Crystal, System, Method, Remark, Result
short-circuited W(110)/Hf0.5Zr0.5O2(001)/W(110) capacitor with a polar Pca2_1 film, "8 cation planes thick, ordered alloy, bcc W strained to fit the film, abrupt single-domain model, polarization counted from cubic fluorite, with 1/6 O removed for each outermost cation at its top interface, at the bottom electrode", PBEsol on r2SCAN+rVV10 geometries, the same calculation in r2SCAN+rVV10 missed its lab check; includes any change in the interface's bonding, change in the electron barrier on polarization switching (pointing away from the electrode minus toward it) -0.26 eV
short-circuited thin-film capacitor of (001)-oriented P4mm BaTiO3 contacted by the SrO planes of two SrRuO3(001) electrodes, "17 cation planes thick, ending in TiO2, cubic perovskite SrRuO3 strained to fit the film, abrupt single-domain model, with Hf in place of all the outermost cations at its top interface, at the top electrode", PBEsol with a finer k-mesh on r2SCAN+rVV10 geometries, the same calculation in r2SCAN+rVV10 missed its lab check; a band edge may be pinned at the Fermi level; includes any change in the interface's bonding, change in the electron barrier on polarization switching (pointing away from the electrode minus toward it) 0.59 eV
shorted MIM capacitor with a wurtzite Al0.67Sc0.33N(0001) dielectric and Al(111) electrodes, "8 cation planes thick, ordered alloy with zigzag chains of the rarer cation, fcc Al strained to fit the film, abrupt single-domain model, with 1 N added for each outermost cation at its top interface, at the bottom electrode", r2SCAN+rVV10, "this method missed its lab check; an electrode reconstructed; a band edge is near the Fermi level in r2SCAN+rVV10, so carriers may spill into the film; includes any change in the interface's bonding", "change in the electron barrier on polarization switching (pointing away from the electrode minus toward it) -0.31 eV; change in the electron barrier on polarization switching (pointing away from the electrode minus toward it, scaled to a thick film) -0.33 eV; effective screening length -0.014 Å"
metal-ferroelectric-metal stack of (001)-oriented P4mm BaTiO3 and Pt(001) electrodes at zero bias, "17 cation planes thick, ending in BaO, fcc Pt strained to fit the film, abrupt single-domain model", r2SCAN+rVV10, this method missed its lab check; includes any change in the interface's bonding, "change in the electron barrier on polarization switching (pointing away from the electrode minus toward it) -0.45 eV; change in the electron barrier on polarization switching (pointing away from the electrode minus toward it, scaled to a thick film) -0.40 eV; effective screening length -0.051 Å"
a shorted capacitor of polar (Pca21) Hf0.5Zr0.5O2 (001) between Mo(110) electrodes, "8 cation planes thick, ordered alloy, bcc Mo strained to fit the film, abrupt single-domain model, polarization counted from cubic fluorite, with Al in place of all the outermost cations and 1/2 O removed for each outermost cation at its top interface, at the top electrode", LDA on r2SCAN+rVV10 geometries, the same calculation in r2SCAN+rVV10 missed its lab check; includes any change in the interface's bonding, change in the electron barrier on polarization switching (pointing away from the electrode minus toward it) 1.61 eV
metal-ferroelectric-metal stack of (001)-oriented P4mm PbTiO3 and Pt(001) electrodes at zero bias, "16 cation planes thick, ending in TiO2 below and PbO above, fcc Pt strained to fit the film, abrupt single-domain model, at the bottom electrode", PBEsol with a finer k-mesh on r2SCAN+rVV10 geometries, "the same calculation in r2SCAN+rVV10 missed its lab check; a band edge is near the Fermi level in r2SCAN+rVV10, so carriers may spill into the film; includes any change in the interface's bonding", change in the electron barrier on polarization switching (pointing away from the electrode minus toward it) 0.81 eV
"TiN/o-Hf0.5Zr0.5O2/TiN stack in short circuit ((001)-oriented Pca2_1 film, Ti-terminated (111) electrodes)", "8 cation planes thick, ordered alloy, rock-salt TiN strained to fit the film, abrupt single-domain model, polarization counted from cubic fluorite, with 1 O added for each outermost cation at its top interface, at the bottom electrode", PBEsol on r2SCAN+rVV10 geometries, "the same calculation in r2SCAN+rVV10 missed its lab check; a band edge is near the Fermi level in r2SCAN+rVV10, so carriers may spill into the film; includes any change in the interface's bonding", change in the electron barrier on polarization switching (pointing away from the electrode minus toward it) 0.35 eV
wurtzite Al0.75Sc0.25N(0001) capacitor with Zr(0001) electrodes under short-circuit boundary conditions, "single-domain film of 8 cation layers, zigzag-chain ordering of the minority cation, hcp Zr coherently strained to the film", r2SCAN+rVV10, this method missed its lab check; an interface reacted; includes any change in the interface's bonding, "change in the electron barrier on polarization switching (pointing away from the electrode minus toward it) -0.95 eV; change in the electron barrier on polarization switching (pointing away from the electrode minus toward it, scaled to a thick film) -0.90 eV; effective screening length -0.034 Å"
WN(0001)/w-AlN(0001)/WN(0001) junction in short circuit with N termination of both electrodes, "tFE = 8 cation layers, WN (NiAs type) strained to match the FE, single domain, abrupt metal/FE interfaces", TASK on r2SCAN+rVV10 geometries, the same calculation in r2SCAN+rVV10 missed its lab check; an electrode reconstructed; sensitive to spin; includes any change in the interface's bonding, change in the electron barrier on polarization switching (pointing away from the electrode minus toward it) -0.17 eV
shorted MIM capacitor with a wurtzite Al0.67Sc0.33N(0001) dielectric and Mo(110) electrodes, "8 cation planes thick, ordered alloy with zigzag chains of the rarer cation, bcc Mo strained to fit the film, abrupt single-domain model, with 1 N added for each outermost cation at its top interface, at the bottom electrode", PBEsol with a finer k-mesh on r2SCAN+rVV10 geometries, the same calculation in r2SCAN+rVV10 missed its lab check; an electrode reconstructed; includes any change in the interface's bonding, change in the electron barrier on polarization switching (pointing away from the electrode minus toward it) -0.17 eV
shorted MIM capacitor with a wurtzite Al0.67Sc0.33N(0001) dielectric and Pt(111) electrodes, "single-domain ordered-alloy slab with 16 cation planes, minority cations forming zigzag chains, fcc platinum strained to fit the slab, atomically abrupt interfaces", PBEsol with a finer k-mesh on r2SCAN+rVV10 geometries, the same calculation in r2SCAN+rVV10 missed its lab check; includes any change in the interface's bonding, change in the electron barrier on polarization switching (pointing away from the electrode minus toward it) -0.30 eV